[PET-OMat-S (machine-learned potential)] monoclinic Tl2Ga2SbBi3 (No. 6), (001) in-plane biaxial strain of -3.6% (remark: doubtful: it relaxed to a cell whose proportions differ from the given one's by over 8%): total energy per atom referenced to zero strain = 6.998 meV atom⁻¹, average in-plane stress (tensile positive) = -0.982 GPa
[PET-OMat-S (machine-learned potential)] monoclinic TaVO5 (No. 11), -2% axial strain in the [100] direction: total energy per atom referenced to zero strain = 3.281 meV atom⁻¹, uniaxial normal stress (compression negative) = -5.164 GPa
[PBEsol] InGa2As3 (Imm2), +1% biaxial strain in the (010) plane: total energy per atom referenced to zero strain = 1.921 meV atom⁻¹, average in-plane stress (tensile positive) = 1.228 GPa
[PBEsol] rhombohedral GaAlO3 (No. 161), +1% axial strain in the [1-100] direction: total energy per atom referenced to zero strain = 0.933 meV atom⁻¹, uniaxial normal stress (compression negative) = 3.300 GPa